DFT results

Crystal & Symmetry & System & Functional & Remark & Vacuum work function [eV] \\
\hline
ZrNbGa & I4/mmm & (100) surface, 7.6 Å film & HSE06 & - & 3.59 \\
Zr$_{5}$In(010) surface & Cmmm & 6.8 Å film & PBEsol & - & 3.99 \\
2H-NbTe$_{2}$ & - & isolated sheet, 3 layers & rev-vdW-DF2 & - & 5.28 \\
Zr3Te & P4/mmm & (110) surface, 10.5 Å film & r²SCAN+D3(BJ)-ATM & - & 3.75 \\
WSi$_{2}$C$_{3}$(100) surface & I$\bar{4}$m2 & 9.3 Å film & LDA & - & 5.34 \\
BaPdAgZn & R3m & (11-20) surface, 4.5 Å film & PBEsol & doubtful & 3.45 \\
Y$_{6}$Ru$_{5}$Ag & - & (001) surface slab, about 7 Å thick ({110} on the underlying cubic axes), with Os for the outermost Ru & PBEsol & - & 3.93 \\
Fe$_{2}$Al(0001) surface & P$\bar{3}$m1 & 5.1 Å film & LDA & doubtful & 4.10 \\